r2SCAN+U predicts that triclinic Cs₃MnO₃ (space group P1̄) (temperature: 300 K) has a κL of 0.84 W m⁻¹ K⁻¹, an isotopically pure lattice thermal conductivity of 0.84 W m⁻¹ K⁻¹, a phonon thermal conductivity for a grain size of 100 nm of 0.74 W m⁻¹ K⁻¹, a phonon thermal diffusivity Dph of 0.54 mm²/s, a CV/V of 1.56 MJ/(m³ K) and an anharmonic phonon linewidth as a percentage of phonon frequency (weighted by heat capacity) of 5.0.